First-principles data

According to r2SCAN, Cr substituting for Cd in wurtzite CdSe (P63mc) (1 in 18) has a total spin moment per cell of 4 Bohr magnetons and a largest on-site spin moment of 3.651 Bohr magnetons.

According to r2SCAN, Ag-site Ni (site 4 of 4) in Ag4CdGe2S7 (#9) (1 in 8) has a total spin moment per cell of 1 Bohr magnetons and a largest on-site spin moment of 0.897 Bohr magnetons.

According to r2SCAN, N substituting for O in Rb2HgO2 (I4/mmm) (1 in 18) has a total spin moment per cell of 1 Bohr magnetons and a largest on-site spin moment of 0.749 Bohr magnetons.

According to r2SCAN, the neutral In vacancy in cobalt indate (#227) (28-atom cell) has a total spin moment per cell of 15 Bohr magnetons and a largest on-site spin moment of 2.861 Bohr magnetons.

According to rVV10, Se-site W (site 1 of 2) in 3R-gallium monoselenide (1 in 14) has a total spin moment per cell of 2 Bohr magnetons and a largest on-site spin moment of 1.482 Bohr magnetons.

According to r2SCAN, Ga-site Ru in zinc-blende gallium mononitride (#216) (1 in 16) has a total spin moment per cell of 0.926 Bohr magnetons and a largest on-site spin moment of 0.479 Bohr magnetons.

At the r2SCAN level, Ni substituting for Zn in zinc-blende ZnSe (F-43m) (25% Ni) shows a total spin moment per cell of 2 Bohr magnetons and a largest on-site spin moment of 1.310 Bohr magnetons.

At the r2SCAN+D3(BJ) level, the neutral Be vacancy in beryllium selenide (#129) (64-atom cell) (remark: doubtful: the moment doesn't fit the electron count, so bands are partly filled on this k-mesh) shows a total spin moment per cell of 1.333 Bohr magnetons and a largest on-site spin moment of 0.154 Bohr magnetons.

At the r2SCAN level, Ta-site Ge in gamma-Ba4Ta2O9 (#176) (1 in 4) shows a total spin moment per cell of 1 Bohr magnetons and a largest on-site spin moment of 0.230 Bohr magnetons.

At the r2SCAN level, Hg-site Li in CsNaHgS2 (#67) (1 in 6) shows a total spin moment per cell of 1 Bohr magnetons and a largest on-site spin moment of 0.242 Bohr magnetons.

According to r2SCAN, Mn-site Cr in sodium manganate(VII) (#14) (1 in 4) has a total spin moment per cell of 1 Bohr magnetons and a largest on-site spin moment of 0.644 Bohr magnetons.

According to r2SCAN, V substituting for Zn in ilmenite-type ZnTiO3 (R-3) (7.14% V) has a total spin moment per cell of 3 Bohr magnetons and a largest on-site spin moment of 2.109 Bohr magnetons.

According to r2SCAN, In-site Hg in Sc2InN3 (#10) (1 in 4) has a total spin moment per cell of 1 Bohr magnetons and a largest on-site spin moment of 0.193 Bohr magnetons.

At the HSE06+D3(BJ) level, Ta substituting for Zr in Hf2ZrS2Se4 (P-3m1) (1 in 4) (remark: doubtful) shows a total spin moment per cell of 0.500 Bohr magnetons and a largest on-site spin moment of 0.143 Bohr magnetons.

According to PBEsol, a neutral Ce interstitial in CePdAl3 (I4mm) (25-atom cell) (remark: doubtful) has a total spin moment per cell of 0.129 Bohr magnetons.

At the PBEsol+D3 level, As substituting for Se (next to 4 Zn) in HgZn2SeTe2 (P3m1) (1 in 6) (remark: doubtful) shows a total spin moment per cell of 0.261 Bohr magnetons and a largest on-site spin moment of 0.052 Bohr magnetons.

According to r2SCAN, Br-site Cl (5-fold site) in Na2FeBr4 (#65) (12.5% Cl) has a total spin moment per cell of 8 Bohr magnetons and a largest on-site spin moment of 3.633 Bohr magnetons.

At the HSE06+D3(BJ) level, the neutral Te vacancy (site 1 of 4) in vanadium(IV) telluride (#187) (36-atom cell) shows a total spin moment per cell of 15.06 Bohr magnetons and a largest on-site spin moment of 2.116 Bohr magnetons.

At the r2SCAN level, Sb substituting for Si (site 1 of 2) in two-layer pseudowollastonite (CaSiO3) (C2/c) (1 in 6) shows a total spin moment per cell of 1 Bohr magnetons and a largest on-site spin moment of 0.277 Bohr magnetons.

According to mBJ, Cr-site Sb in WMo2Cr (#216) (1 in 8) (remark: doubtful) has a total spin moment per cell of 0.000 Bohr magnetons and a largest on-site spin moment of 0.001 Bohr magnetons.

At the r2SCAN level, Br-site S in a sheet of LaBrI2 (1 in 8) shows a total spin moment per cell of 1 Bohr magnetons and a largest on-site spin moment of 0.668 Bohr magnetons.

According to HSE06, the neutral Po self-interstitial in Pb2Bi2S3Po2 (#164) (36-atom cell) (remark: doubtful) has a total spin moment per cell of 0.500 Bohr magnetons and a largest on-site spin moment of 0.112 Bohr magnetons.

At the r2SCAN level, the neutral Sc vacancy (site 1 of 2) in Y2Sc5InN8 (#123) (32-atom cell) (remark: doubtful: the moment doesn't fit the electron count, so bands are partly filled on this k-mesh) shows a total spin moment per cell of 2.532 Bohr magnetons and a largest on-site spin moment of 0.348 Bohr magnetons.

According to PBEsol, Zn-site Cr in wurtzite zinc monosulfide (25% Cr) has a total spin moment per cell of 4 Bohr magnetons and a largest on-site spin moment of 3.342 Bohr magnetons.

At the AM05 level, P-site Pb (site 1 of 5) in beryllium diphosphide (#15) (1 in 16) (remark: doubtful) shows a total spin moment per cell of 0.110 Bohr magnetons and a largest on-site spin moment of 0.034 Bohr magnetons.

At the PBEsol level, In-site Zn (site 3 of 3) in In6As5Sb (#115) (8.33% Zn) (remark: doubtful) shows a total spin moment per cell of 0.377 Bohr magnetons and a largest on-site spin moment of 0.041 Bohr magnetons.

According to PBEsol, Rh-site Pd in RuRhCo (#156) (1 in 9) (remark: doubtful) has a total spin moment per cell of 13.91 Bohr magnetons.

According to r2SCAN, O-site P in CsRbSn2O3 (#166) (1 in 12) (remark: doubtful) has a total spin moment per cell of 0.333 Bohr magnetons and a largest on-site spin moment of 0.154 Bohr magnetons.

At the r2SCAN level, the neutral F vacancy in SrZn2F6 (#162) (27-atom cell) shows a total spin moment per cell of 1 Bohr magnetons and a largest on-site spin moment of 0.082 Bohr magnetons.

At the r2SCAN level, Mo substituting for Mg in rock-salt MgSe (Fm-3m) (1 in 27) (remark: doubtful: the moment doesn't fit the electron count, so bands are partly filled on this k-mesh) shows a total spin moment per cell of 3.494 Bohr magnetons and a largest on-site spin moment of 2.678 Bohr magnetons.

According to DD-RSH-CAM, W-site Y in 2H-tungsten(IV) sulfide (#194) (1 in 8) (remark: doubtful: the moment doesn't fit the electron count, so bands are partly filled on this k-mesh) has a total spin moment per cell of 2.5 Bohr magnetons and a largest on-site spin moment of 0.513 Bohr magnetons.

According to HSE12, W-site Hf in D019 WCo3 (1 in 6) (remark: doubtful) has a total spin moment per cell of 16.48 Bohr magnetons and a largest on-site spin moment of 1.371 Bohr magnetons.